Computed values

Task: estimate the HSE06 result for a statistically disordered mixed crystal of ZnCdS (Zn content 74.5%) (space group F-43m, #216).
Answer: calculated energy gap including spin-orbit interaction 2.90 eV and calculated bandgap bowing coefficient b 0.68 eV

Task: estimate the HSE06 result for a statistically disordered mixed crystal of Al0.5Sc0.5F3 (space group R-3c, #167).
Answer: calculated energy gap including spin-orbit interaction 8.97 eV

Task: estimate the HSE06 result for a statistically disordered mixed crystal of GaPAs (As content 74.5%) (space group F-43m, #216).
Answer: calculated energy gap including spin-orbit interaction 1.60 eV and calculated bandgap bowing coefficient b 0.14 eV

Q: What does HSE06 give for a statistically disordered mixed crystal of CdZnS (Cd content 89.6%) (space group P63mc, #186)?
A: The calculated energy gap including spin-orbit interaction is 2.30 eV and the calculated bandgap bowing coefficient b is 0.61 eV.

Task: estimate the HSE06 result for a statistically disordered mixed crystal of (Ga0.875Sc0.125)2O3 (space group C2/m, #12).
Answer: calculated energy gap including spin-orbit interaction 4.36 eV and calculated smallest direct band-gap energy Eg,dir 4.45 eV

Q: What does HSE06 give for a statistically disordered mixed crystal of CaSrO (Ca content 10.8%) (space group Fm-3m, #225)?
A: The calculated energy gap including spin-orbit interaction is 4.81 eV, the calculated smallest direct band-gap energy Eg,dir is 4.95 eV and the calculated bandgap bowing coefficient b is 0.21 eV.

Q: What does HSE06 give for a statistically disordered mixed crystal of As2S1.5Se1.5 (space group P21/c, #14)?
A: The calculated energy gap including spin-orbit interaction is 2.27 eV, the calculated smallest direct band-gap energy Eg,dir is 2.61 eV and the calculated bandgap bowing coefficient b is 0.36 eV.
Experiment gives undoped As2S1.5Se1.5 (amorphous) an optical gap of 2.0 eV.

Q: What does HSE06 give for a statistically disordered mixed crystal of LuV0.25As0.75O4 (space group I41/amd, #141)?
A: The calculated energy gap including spin-orbit interaction is 5.23 eV.